Simulation summary

* Zn3Sn2O7 (Cmc21), T/K = 300: r²SCAN a-axis lattice thermal conductivity 5.6 W/(m K), b-axis lattice thermal conductivity 6.2 W/(m K), lattice thermal conductivity κl in the c direction 5.9 W/(m K)